With r²SCAN, we obtain for Fe$_{4}$Ge$_{3}$ [P-3m1, no. 164] a formation energy of 0.04 eV per atom.
Calculations on CdBe$_{2}$O$_{3}$ [P6$_{1}$, no. 169] with r²SCAN yield a formation energy of -2.28 eV per atom.
Calculations on TaVGe$_{2}$ [Cmcm, no. 63] with r²SCAN yield a formation energy of -0.21 eV per atom.
With r2SCAN+rVV10, we obtain for GeSe3S [Pbcm] a formation energy of -0.16 eV per atom.
Calculations on LaNbV$_{2}$Se$_{5}$ [P1, no. 1] with r2SCAN+rVV10 yield a formation energy of -1.33 eV per atom.
Calculations on PrCoCH [P4$_{2}$/mmc, no. 131] with r²SCAN yield a formation energy of -0.21 eV per atom.
Calculations on Pb$_{2}$Au$_{4}$O$_{8}$(O$_{2}$) [C2/m, no. 12] with r2SCAN+rVV10 yield a formation energy of -0.42 eV per atom.
Calculations on VCrAl [P-3m1] with r²SCAN yield a formation energy of -0.20 eV per atom.
Calculations on NiVF4 [Cmmm] with r2SCAN+U yield a formation energy of -2.65 eV per atom.
Calculations on ordered CuSe$_{0.2}$S$_{0.8}$ [C2/m, no. 12] with r2SCAN+rVV10 yield a formation energy of -0.27 eV per atom.
Calculations on YTiNi [P4/nmm] with r²SCAN yield a formation energy of -0.31 eV per atom.
Calculations on ErO5SbZr [P2/c] with r²SCAN yield a formation energy of -3.04 eV per atom.
With r2SCAN+rVV10, we obtain for Na$_{2}$RhH$_{2}$ [I4/mmm, no. 139] a formation energy of -0.12 eV per atom.
Calculations on ordered V$_{3}$In$_{0.5}$Ga$_{0.5}$ [Pm-3, no. 200] with r²SCAN yield a formation energy of -0.10 eV per atom.
Calculations on RuSF$_{2}$ [P2$_{1}$, no. 4] with r2SCAN+rVV10 yield a formation energy of -1.46 eV per atom.
With r2SCAN+rVV10, we obtain for Bi$_{2}$CrSbS$_{6}$ [P2$_{1}$/m, no. 11] a formation energy of -0.56 eV per atom.